rev-vdW-DF2 gives NH2 adsorbed on the Mo(110) surface precovered with 2.7 × 10^14 CH2CHCH2/cm² (1.12 nm² cell) (remark: this method missed its lab check on clean surfaces) an energy of formation from NH3(g) and H2(g) of -1.11 eV and an adsorption energy penalty vs. the clean surface (positive = weaker binding) of 0.13 eV.
r2SCAN meta-GGA gives F interstitial in amorphous Ga-Zn-O (Ga:Zn = 2:1) (charge -1, as a fluoride ion, with F bonded to Ga at 1.84 Å, Ga at 2.22 Å) (remark: a learned potential made the glass) a harmonic wavenumber of the highest localised defect vibration (host immobilised) of 500 cm^-1 and a Bader charge on that F atom of -0.80 e.
scalar-relativistic ωB97M-V gives an isolated pair of neutral O and La atoms (lowest electronic state found, classical scattering by the repulsive part of the potential, by centre-of-mass energy) (remark: not checked against measurements; the basis may hold a barely bound electron too tightly) a σm at 3000 eV of 0.430 Å².
HSE06 hybrid DFT predicts that interstitial cobalt (Co_i) in B4 C1 (No. 8) (with the pure elements as reservoirs) (remark: a lower state may be missing; a hybrid suits this metal reservoir poorly; not checked against measurements) has an E_form (EF at midgap) of 3.05 eV, a ground-state defect charge for EF − EV = Eg/2 of 0.00 e, a formation energy in the +2 charge state with the Fermi level at the valence band maximum of 0.75 eV, a formation energy in the +1 charge state with the Fermi level at the valence band maximum of 1.34 eV, a formation energy in the 0 charge state with the Fermi level at the valence band maximum of 3.05 eV and a formation energy in the -1 charge state with the Fermi level at the valence band maximum of 5.75 eV.
PBEsol ΔSCF on r²SCAN+rVV10 geometries gives a C atom (in C6H15O3Si; bonded to 2 H, O and C; one of 3 alike) of reacted Si(OEt)4 (split into C6H15O3Si (on O) and C2H5O (on Si)) on dried amorphous SiO2, with strained, exposed Si and 1.4 free OH per nm² (coverage 0.69 per nm²) (remark: not checked against measurements; one small patch, and a learned potential made the glass; the surface is metastable, as it has a lower form; other products may be lower) a core-level C 1s binding-energy shift (relative to C bonded to 2 H, O and C in gaseous Si(OEt)4) of 0.29 eV.
TASK on r²SCAN geometries predicts that SnO2 (P42/mnm) with H on 1.04% of the O sites (5.7×10²⁰ cm⁻³) (periodic array of neutral dopants, at the undoped r2SCAN lattice, no spin-orbit coupling) (remark: the same calculation in HSE06 missed its lab check) has an absorption-edge blueshift of the pristine host in the rigid-band approximation (RBA) at equivalent electron doping of 0.956 eV, an optical effective mass of the undoped host in the rigid-band approximation at the same electron concentration of 0.358 mₑ and an unscreened plasma energy of the undoped host in the rigid-band approximation at the same electron concentration of 1.49 eV.
PBE0-D3(BJ)//ωB97X-D3(BJ) gives the gas-phase dissociative ionization e⁻ + AlCl3(SMe2) → AlCl3⁺ + Me2S + 2 e⁻ (remark: not checked against measurements) a thermodynamic threshold energy at 0 K of 12.53 eV.
RPBE//r²SCAN+rVV10 gives the reaction In* + 3 F* + 2 H2(g) → In vacancy + InH2F(g) + 2 HF(g) at a top In atom (originally bonded to 6 F) on InF3(01-12) (1.17 nm² cell) (remark: r2SCAN+rVV10 missed its lab check on which materials etch) an overall reaction energy per removed atom of 3.80 eV.